YPdZnGe2 in I-4m2 by r2SCAN+D3(BJ) → DOS within ~0.4 eV of E<sub>F</sub> 0.203 states/eV per atom
trigonal C3 Ta2 Ti1 in P-3m1, neutral antisite Ti on the Ta sublattice (site 1 of 2), 48-atom supercell by TM → DOS within ~0.4 eV of E<sub>F</sub> 0.305 states/eV per atom
alpha′-CoFe, In substituting for Co, 1 out of 16 by r2SCAN → DOS within ~0.4 eV of E<sub>F</sub> 0.469 states/eV per atom, spin polarization P close to the Fermi level -45.99 %, net spin magnetisation per cell 75.23 μ_B, largest on-site spin moment 3.105 μ_B
rhombohedral Ni2 Ti2 Zn3 in R-3m, Pt substituting for Ni, 1 out of 8 by optPBE-vdW → DOS within ~0.4 eV of E<sub>F</sub> 0.531 states/eV per atom
FeCo9 in P-6m2, Ni substituting for Co (site 5 of 5), 11.1% Ni by PBEsol → DOS within ~0.4 eV of E<sub>F</sub> 1.065 states/eV per atom, spin polarization P close to the Fermi level -36.67 %, net spin magnetisation per cell 15.37 μ_B, largest on-site spin moment 2.270 μ_B
hexagonal Al1 Co4 La1 in P-6m2, Zr substituting for La, 1 out of 6 by PBEsol → DOS within ~0.4 eV of E<sub>F</sub> 1.174 states/eV per atom, spin polarization P close to the Fermi level -51.61 %, net spin magnetisation per cell 22.91 μ_B, largest on-site spin moment 1.364 μ_B
BaSrNi2Pb6 in Amm2 by HSE06 → DOS within ~0.4 eV of E<sub>F</sub> 0.374 states/eV per atom
orthorhombic Ag1 Au3 Cu12 Zn11 in Fmm2 by r2SCAN (remark: doubtful) → DOS within ~0.4 eV of E<sub>F</sub> 0.288 states/eV per atom
ZrMo3S8 in P-6m2, In substituting for Mo (site 2 of 2), 1 in 9 by rev-vdW-DF2 → DOS within ~0.4 eV of E<sub>F</sub> 0.277 states/eV per atom
cubic gold (Au) in Fm-3m, Ag at a substitutional site, with 12.5% silver by rev-vdW-DF2 → DOS within ~0.4 eV of E<sub>F</sub> 0.310 states/eV per atom
Sr4SbP2 in I-42d, neutral P vacancy, 28-atom cell by r2SCAN+D3(BJ)-ATM → DOS within ~0.4 eV of E<sub>F</sub> 0.451 states/eV per atom
tetragonal Ni1 Sn1 Zr4 in P4/mcc, neutral Sn monovacancy, 24-atom supercell by AM05 → DOS within ~0.4 eV of E<sub>F</sub> 1.303 states/eV per atom
hexagonal Ba1 Ge2 Y1 Zn2 in P6<sub>3</sub>/mmc, Ag substituting for Zn, 1 out of 12 by r2SCAN → DOS within ~0.4 eV of E<sub>F</sub> 0.470 states/eV per atom
rhombohedral Bi1 Sc2 Se1 in R3m, neutral Se monovacancy, 28-atom supercell by LDA → DOS within ~0.4 eV of E<sub>F</sub> 0.696 states/eV per atom
C15 PuPt<sub>2</sub> by rVV10 → DOS within ~0.4 eV of E<sub>F</sub> 2.115 states/eV per atom, spin polarization P close to the Fermi level 78.10 %, largest on-site spin moment 4.990 μ_B
cubic In2 O1 Sc6 in Fm-3m, Si substituting for In, 1 out of 8 by HSE06 → DOS within ~0.4 eV of E<sub>F</sub> 0.812 states/eV per atom
Fe2TlSnO6 in R3 by PBEsol → DOS within ~0.4 eV of E<sub>F</sub> 0.490 states/eV per atom, spin polarization P close to the Fermi level -10.15 %, largest on-site spin moment 3.577 μ_B
hexagonal Ga1 Pt1 Sc1 in P-6m2, neutral Ga monovacancy, 36-atom supercell by PBEsol → DOS within ~0.4 eV of E<sub>F</sub> 0.650 states/eV per atom
tetragonal Cs1 Cu4 S3 in P4/mmm by r2SCAN → DOS within ~0.4 eV of E<sub>F</sub> 0.510 states/eV per atom
hexagonal Mg14 Sn1 Y1 in P-6m2, neutral H interstitial defect, 32-atom supercell by r2SCAN → DOS within ~0.4 eV of E<sub>F</sub> 0.448 states/eV per atom
tetragonal Au1 Pd1 Zr4 in P4/mmm by rMS-RPBEl → DOS within ~0.4 eV of E<sub>F</sub> 0.644 states/eV per atom
hexagonal In1 N2 Sb1 Ti4 in P-6m2, neutral antisite In on the Sb sublattice, 32-atom supercell by r2SCAN+D3(BJ) → DOS within ~0.4 eV of E<sub>F</sub> 0.590 states/eV per atom
orthorhombic N4 Ti3 Zr5 in Pmm2, neutral H interstitial defect, 36-atom supercell by LDA → DOS within ~0.4 eV of E<sub>F</sub> 0.535 states/eV per atom
tetragonal dimanganese boride (Mn<sub>2</sub>B) in I4/mcm, Ag substituting for Mn, 1 out of 16 by r2SCAN (remark: doubtful) → DOS within ~0.4 eV of E<sub>F</sub> 0.538 states/eV per atom, spin polarization P close to the Fermi level -1.96 %, net spin magnetisation per cell 12.65 μ_B, largest on-site spin moment 2.957 μ_B